First-principles data

Q: What does r2SCAN+rVV10//rev-vdW-DF2 give for the overall ALD reaction MoO₂Cl₂(g) + 3 H₂(g) → Mo(s) + 2 HCl(g) + 2 H₂O(g) (remark: this method missed its lab check, putting depositions too far uphill)?
A: The reaction energy (electronic) is 0.32 eV, the ΔG at 200 °C with each gas at 1 bar is 0.53 eV, the ΔG at 300 °C with each gas at 1 bar is 0.50 eV and the ΔG at 400 °C with each gas at 1 bar is 0.48 eV.

Task: estimate the RPBE//rev-vdW-DF2 result for the reaction Ti(N(CH3)2)3Cp(g) + 2 SiHCl3(g) + 3 H2(g) → TiSi2(s) + 3 CH3NCH2(g) + 5/2 C2H4(g) + 6 HCl(g) (remark: this method missed its lab check, putting depositions too far uphill).
Answer: reaction energy (electronic) 6.91 eV, ΔG at 200 °C with each gas at 1 bar 2.47 eV, ΔG at 300 °C with each gas at 1 bar 1.59 eV and ΔG at 400 °C with each gas at 1 bar 0.72 eV

Task: estimate the rev-vdW-DF2 result for the reaction 5 Al(C2H5)3(g) + TiI4(g) → TiAl(s) + 4 Al(C2H5)2I(g) + 7 C2H2(g) + 21/2 H2(g) (remark: this method missed its lab check, putting depositions too far uphill).
Answer: reaction energy (electronic) 20.48 eV, ΔG at 200 °C with each gas at 1 bar 8.25 eV, ΔG at 300 °C with each gas at 1 bar 6.22 eV and ΔG at 400 °C with each gas at 1 bar 4.17 eV

Task: estimate the RPBE//rev-vdW-DF2 result for the reaction Rh(CH2CHCH2)(CO)2(g) + 2 H2O(g) → Rh(s) + 2 CO2(g) + 3/2 C2H2(g) + 3 H2(g) (remark: this method missed its lab check, putting depositions too far uphill).
Answer: reaction energy (electronic) 3.12 eV, ΔG at 200 °C with each gas at 1 bar 0.58 eV, ΔG at 300 °C with each gas at 1 bar 0.18 eV and ΔG at 400 °C with each gas at 1 bar -0.23 eV